Compound & Symmetry & Case & Theory & Remark & Result \\
\hline
amorphous SiCN:H with a hydrogen content of 21 at.% (simulation cell Si₄₆N₃₂C₂₆H₂₈) & - & one He atom, deepest energy well in a single cell, centered 2.52 Å from the closest atom of the undisturbed matrix, with a closest contact of 2.52 Å between He and H & PBE0-D3(BJ) on r2SCAN+rVV10 geometries & not checked against measurements; the glass is a bond-switching model & solution energy (from the free gas, negative if bound) -0.03 eV \\
ordinary-density a-SiO₂ constructed with a bond-switching algorithm & - & one CH4 molecule, deepest energy well in a single cell, centered 3.34 Å from the closest atom of the undisturbed matrix, with a closest contact of 2.93 Å between H and O & rev-vdW-DF2 on r2SCAN+rVV10 geometries & not checked against measurements; the glass is a bond-switching model & solution energy (from the free gas, negative if bound) -0.30 eV \\
a-HfSiO₄ & - & one Kr atom, deepest energy well in a single cell, centered 3.24 Å from the closest atom of the undisturbed matrix, with a closest contact of 3.31 Å between Kr and O & PBE0-D3(BJ) on r2SCAN+rVV10 geometries & not checked against measurements; a learned potential made the glass & solution energy (from the free gas, negative if bound) -0.38 eV \\
TiAl₃ & I4/mmm, no. 139 & O at a vacancy trap on the Al sublattice, lowest-energy Al site, O coordinated by 2 Al and 2 Ti, vacancy formation energy included, O referenced to O₂ gas and Al to the pure element & r2SCAN meta-GGA & not checked against measurements & solution energy (without zero-point energy) -1.07 eV; solution energy (with zero-point energy) -1.05 eV \\